Task: estimate the harmonic transition-state theory on rev-vdW-DF2 result for the fragmentation of adsorbed Ni(C2H5)Cl into NiCl and C2H5 adspecies on Al-terminated Ni2Al3(10-11) (remark: this method missed its lab check on barriers).
Answer: log10 of the forward rate constant in s⁻¹ at 200 °C 6.9, log10 of the forward rate constant in s⁻¹ at 300 °C 7.8, log10 of the forward rate constant in s⁻¹ at 400 °C 8.5 and log10(k_rev/s⁻¹) at 300 °C, per site at unit coverages 4.5

Task: estimate the hybrid DFT (HSE06) result for an N vacancy near the heterointerface of Al0.5Ga0.5N grown pseudomorphically on GaN(0001) (d = 3.6 Å from interface 2 into GaN, (000-1) N-face of GaN abutting Al0.5Ga0.5N, NN: 4 Ga) (remark: one site in one model; a metastable level; this method missed its lab check).
Answer: +3/+2 CTL relative to the GaN VBM 0.55 eV, (+3/+2) charge transition level below the CBM of GaN 2.67 eV, +3/+2 CTL relative to the Al0.5Ga0.5N VBM 0.82 eV, (+3/+2) charge transition level below the CBM of Al0.5Ga0.5N 3.33 eV, +2/+1 CTL relative to the GaN VBM 0.43 eV and (+2/+1) charge transition level below the CBM of GaN 2.78 eV

Q: What does r²SCAN on HSE06 geometries give for Cd at the Al position in Al1 N1 (charge 0, spin 1/2, about C3v symmetry, nucleus: Al with 4 N at 1.87 to 1.90 Å, 1.9 Å from the atom with the most spin, mean of 3 alike) (remark: the isotropic part lacks core polarization)?
A: The ²⁷Al Fermi contact coupling A_iso is -19.8 MHz and the ²⁷Al anisotropic hyperfine constant b (A∥ = a + 2b) is 0.50 MHz.

Task: estimate the HSE06 at r²SCAN's lattice result for the complex formed by Be in an interstitial position and Be at the Ga position in Ga1 N1 (Cs-symmetric defect, net charge +1).
Answer: minimum Be-N bond distance at the defect site 1.593 Å and length of the 2nd shortest Be–N bond at the defect center 1.681 Å